Crystal; Symmetry; System; Functional; Remark; Result
diamond cubic Si; Fd-3m; Au on Si's site next to In on Si's site, net spin 1 μB at charge +1 and 2 μB at charge 0; HSE06 + one-dimensional multiphonon theory; "the spin is unsure; from an extrapolated curve; other routes probably dominate; such values missed their lab check badly, and real capture can be far faster"; "hole-capture cross section of the 0 charge state at 300 K, direct multiphonon process 1.4e-15 cm²; hole-capture cross section of the 0 charge state at 150 K, direct multiphonon process 1.9e-16 cm²; hole-capture cross section of the 0 charge state at 450 K, direct multiphonon process 3.9e-15 cm²; direct multiphonon hole capture coefficient at 300 K for the defect in charge state 0 2.2e-08 cm³/s; local Arrhenius activation energy of the cross-section for capturing a hole at charge 0, near 300 K 0.07 eV"
Cl at the Σ11 (113)[1-10] symmetric tilt grain boundary in fcc Ir; -; substituting for Ir, 2.72 solute atoms per nm²; r²SCAN + Landauer transport; "this method missed its lab check on pure metals' clean boundaries; may not be converged"; "solute-induced increase in specific grain boundary resistance 0.163 fΩ m²; specific resistance 0.447 fΩ m²; electron reflection coefficient R (mean) 47.6 %; area-normalised Landauer conductance, G/A 1.066 ×10¹⁵ S/m²"
gaseous Zn(SMe)2⁻; -; doublet, anion of: bis(methanethiolato)zinc; ωB97X-D3(BJ); -; "shortest centre–ligand Zn–S bond distance 2.295 angstrom; largest Zn–S separation between centre and ligand 2.305 angstrom; θ(S–Zn–S) 114 degrees"
F–P bond cleavage in adsorbed PF, leaving F* and P*, on RuAl(100) with Al termination; -; -; optB88-vdW//rev-vdW-DF2; not checked against measurements; reaction energy at infinite separation of the adsorbed species -2.29 eV
the gas-phase reaction LaEt3 + H2O → LaEt2(OH) + C2H6; -; -; CCSD(T)//PBE0-D3(BJ); not checked against measurements; enthalpy change of the reaction at 298 K -188.8 kJ/mol
dissociation step *Al(CH₃)₃I → *Al(CH₃)₂I + *CH₃ on the (111) facet of Cu; -; -; rev-vdW-DF2; "this method missed its lab check; an adsorbate has partly split"; barrier height from the adsorbed reactant to the transition state 0.73 eV
low-density a-InGaZnO₄ model with ρ = 4.75 g·cm⁻³; -; "O atom (bonded to 2 In and 2 Zn; 3.93 Å from the defect) at an O vacancy (charge 0; the missing O was bonded to 3 In; nearest metals In at 1.8 Å, In at 1.9 Å, In at 2.3 Å, Ga at 3.2 Å and Zn at 3.6 Å)"; LAK on r²SCAN geometries; "such values missed their lab check; a learned potential made the glass"; ¹⁷O quadrupole coupling C_Q (eQV_zz/h) 2.05 MHz
isolated neutral N–Co diatomic system; -; energies in the center-of-mass system, collision at zero impact parameter, lowest state found; scalar-relativistic CCSD(T); not checked against measurements; "apsis of the collision at 1 eV 1.247 angstrom; apsis of the collision at 3 eV 1.188 angstrom; apsis of the collision at 10 eV 1.065 angstrom; apsis of the collision at 30 eV 0.901 angstrom; apsis of the collision at 100 eV 0.702 angstrom; apsis of the collision at 300 eV 0.537 angstrom"
formation of the Ir(OAc)₂⁺/OAc⁻ ion pair in electron collisions with free Ir(OAc)₃ molecules; -; -; B2GP-PLYP-D3(BJ)//ωB97X-D3(BJ); not checked against measurements; minimum energy thermochemically required for the reaction at 0 K 8.20 eV
clean (111) surface of platinum; -; "tetrakis(dimethylamido)hafnium adsorbed on a full inhibitor layer of trimethoxy(propyl)silane (bound by Si(nPr)(OMe)3 → SiC6H15O3* + ½ H2; 1.8 per nm²), less one molecule per cell,, slab cell with a surface area of 1.67 nm²"; r²SCAN+rVV10; not checked against measurements; molecular adsorption energy (negative if bound) -3.52 eV
gas-phase negative ion formation via e⁻ + AlOF₂ → AlF₂ + O⁻; -; -; r²SCAN-D4//ωB97X-D3(BJ); not checked against measurements; minimum energy thermochemically required for the reaction at 0 K 3.07 eV
MgO(100) (clean surface); -; etch step PF3(g) → F (on 2 Mg) + PF2 (on 2 Mg and 1 O) (PF3 breaking its P-F bond), 1.41 nm² slab model; r²SCAN+rVV10; "not checked against measurements; the path starts from an adduct; the saddle covers only a later part of the step; the saddle may be that of another motion"; "forward barrier from the starting geometry of the path 1.10 eV; saddle-point energy relative to the separated-reactant asymptote -0.31 eV"
the reaction cyclo[CH(SiI3)CHCHCHCH]* → (Cp)* + SiI3* on Si-terminated IrSi(011) (axes b < a < c); -; -; RPBE//rev-vdW-DF2; not checked against measurements; reaction energy at infinite separation of the adsorbed species -0.58 eV
an isolated pair of neutral Mg and Xe atoms; -; lowest electronic state found, spin-unrestricted; scalar-relativistic Hartree-Fock; unlike r2SCAN's; "N↑ − N↓ at 0.4 Å separation 4; N↑ − N↓ at 0.5 Å separation 4"
monoclinic hafnium dioxide; -; substitutional F on the O site complexed with a vacancy on the O sublattice, first O site 3-coordinate by Hf, mean 2.08 Å, second O site 3-coordinate by Hf, mean 2.08 Å, spin-only moments 1 μB (charge +2) and 0 μB (charge +1), charge +1 in a higher-lying local minimum; DD-r²SCAN; "the pair isn't bound at some charges; such barriers missed their lab check, and real ones can be far lower"; "height of the crossing point above the initial-state minimum in the configuration coordinate diagram, electron capture at q = +2 0.36 eV; Marcus activation energy for electron capture by the defect in charge state +2 0.26 eV"
chlorine substituting for oxygen in amorphous gallium zinc oxide with Ga:Zn = 1:5; -; site: O, original bonds: Zn 1.82/2.05/2.12/2.18 Å, Fermi level: CBM, reference states: ½Cl₂ and ½O₂; HISS; "a learned potential made the glass; not checked against measurements; one site in one model"; "ΔEf (charge +1) 1.59 eV; ΔEf (charge -1) 1.60 eV"
zirconium monosilicide (ZrSi); Cmcm, #63; substitutional C on the Si site; r2SCAN meta-GGA; -; "ΔV_rel, 192-site supercell -9.5 Å3; shortest defect–Si distance 2.27 angstrom; off-centre displacement of the C defect atom from its site 0.31 angstrom; net atomic charge of the C defect atom from Bader analysis -1.75 e"
MeCHO adsorbed on bare Co(0001); -; 1.19 intact molecules per nm²; r²SCAN+rVV10; -; "adsorption-induced deformation energy of the surface 0.15 eV; adsorbate deformation energy 1.33 eV; adsorbate-slab interaction energy, excluding deformation energies -2.72 eV; change in nonlocal dispersion energy on adsorption -0.34 eV"
(La + Cl)-doped rutile TiO₂ (8-f.u. cell, 2 Ti replaced with La, 2 O replaced with Cl); -; minimum-energy configuration among those tried, relaxed to σ = 0, SG P1, ideal rutile axes a ≤ b, one domain, 0 K, constant strain; DFT (PBEsol); "the same calculation in r2SCAN+rVV10 missed its lab check; the rutile cell is probably only metastable; the rutile cell is partly reconstructed; undoped rutile TiO2 comes out much too soft"; "mean zero-frequency dielectric permittivity ε(0) 27.7; static dielectric constant ε0 in the a direction 29.7; zero-frequency dielectric constant for E ∥ b 29.6; static εr along c 23.7"
reaction cyclo[CCCHCHCHCH]* → CHCHCHCHCC* on Mo/N-terminated β-Mo2N(001); -; -; r²SCAN+rVV10//rev-vdW-DF2; not checked against measurements; reaction energy at infinite separation of the adsorbed species 0.29 eV
layered hexagonal (held flat) AlN with Dy on 16.7% of the cation sites; -; stress-free, one quasi-random Al40Dy8N48 cell; r2SCAN meta-GGA; not checked against measurements; E − Ewz 256.5 meV per formula unit
amorphous oxide of In and Zn in the atomic ratio 5:1; -; "O atom (neighbours In at 2.08 Å (which has 4 O), In at 2.12 Å (6 O), Zn at 2.24 Å (5 O), In at 2.25 Å (6 O); 2.97 Å from the defect) at an O vacancy (charge +1; the missing O was bonded to 3 In; nearest metals In at 1.8 Å, In at 2.0 Å, In at 2.2 Å, In at 3.6 Å and In at 3.6 Å)"; LAK on r²SCAN geometries; "a learned potential made the glass; this form is never the stable one in HSE06"; "integrated s spin density within the atom's PAW sphere 0.003 electrons; p-orbital spin population in the atom's PAW sphere 0.059 electrons"
alpha-cristobalite SiO₂ (101) surface, single silanol coverage 4.9 /nm²; -; "reaction O-Mo(NMe2)3* → O-Mo(NMe2)(NMeCH2)* + HNMe2 (hydrogen transfer between ligands; following O-H* + Mo(NMe2)4 → O-Mo(NMe2)3* + HNMe2; the grafted Mo is bonded to one O of the surface), lateral cell area of 1.63 nm²"; transition-state theory on ωB97M-V//r²SCAN+rVV10 with a CCSD(T) cluster correction; "not checked against measurements; a spin crossing wasn't calculated"; "log10[k(100 °C)/s⁻¹] -6.6; log10[k(200 °C)/s⁻¹] -2.6; log10[k(300 °C)/s⁻¹] 0.0; log10[k(400 °C)/s⁻¹] 1.8"
the reaction Si2Cl6* → SiCl2SiCl3* + Cl* on Si-terminated NbSi2(10-12); -; -; RPBE//rev-vdW-DF2; the reactant is unbound in this method, so this means little; barrier height from the adsorbed reactant to the transition state 0.71 eV
ordered Sc₀.₁₂₅Al₀.₈₇₅N; Cm, #8; substitutional Zr on the Al site, alloy with ordered site occupancy, 2a crystallographic site with 4 adjacent nitrogen atoms, 1.91 Å away on average; G0W0@r²SCAN + r²SCAN relaxation energies; "less sure for a partly filled d or f shell; the host's gap may be too narrow; not converged with the cell's size; not checked against measurements"; (1+/0) CTL above the VBM 4.62 eV
non-crystalline In–Ga–Zn oxide with [In]:[Ga]:[Zn] = 5:1:6; -; "In atom (bonded to 5 O; 3.82 Å from the defect) at an O vacancy (charge +2; the missing O was bonded to 2 In and 2 Zn; nearest metals Zn at 1.9 Å, In at 2.2 Å, In at 2.3 Å, Zn at 2.6 Å and Ga at 3.2 Å)"; LAK on r²SCAN geometries; "such values missed their lab check, which had only other elements; a learned potential made the glass"; C_Q (e²qQ/h) of ¹¹⁵In 282 MHz
alpha-niobium(IV) oxide; I4₁/a, #88; substitutional S on the O site, occupying 16f with 3 Nb neighbours at an average 2.04 Å; HSE06 hybrid DFT; this charge state isn't settled; "nearest-neighbour S–Nb distance, charge state +2 2.34 angstrom; off-centre displacement of the S atom at charge +2 0.12 angstrom; nearest-neighbour S–Nb distance, charge state 0 2.35 angstrom; off-centre displacement of the S atom at charge 0 0.12 angstrom"
gaseous Ti(OMe); -; name: methoxotitanium; PBE0-D3(BJ)//ωB97X-D3(BJ); not checked against measurements; negative-ion vertical detachment energy 0.66 eV
gas-phase EI fragmentation CClBr₂I + e⁻ → [CBr₂I]⁺ + Cl + 2e⁻; -; -; PBE0-D3(BJ)//ωB97X-D3(BJ); -; minimum energy thermochemically required for the reaction at 0 K 10.47 eV
non-crystalline In–Ga–Zn oxide with [In]:[Ga]:[Zn] = 2:1:2; -; Zn atom (bonded to 4 O at 1.91 to 2.01 Å), quenched, defect-free, sample ID 2; r2SCAN meta-GGA; "such values missed their lab check; a learned potential made the glass"; "⁶⁷Zn quadrupole coupling constant (C_Q) 21.6 MHz; quadrupole asymmetry parameter η 0.61"
gas-phase formation of Zn(SiHCl₂)(C₂H₅) and C₂H₆ from Zn(C₂H₅)₂ and SiH₂Cl₂ by silylation; -; -; ωB97X-D3(BJ); -; "entropy change of the reaction at 298 K and 1 bar -5.9 J/(mol K); zero-point vibrational energy contribution to the heat of reaction 6.8 kJ/mol"
surface-hydroxylated m-ZrO₂(-111) (4.5 OH_br/nm²); -; "C atom (bonded to O and Mo; one of 6 alike) of intact adsorbed Mo(CO)6, at a coverage of 0.75/nm²"; r²SCAN ΔSCF on r²SCAN+rVV10 geometries; "its lab check passed, but had no case like this; less sure, as electrons probably drifted into a level that the hole pulls down"; C 1s XPS binding energy referred to the vacuum level of the surface before adsorption and calibrated to a single measured peak 292.79 eV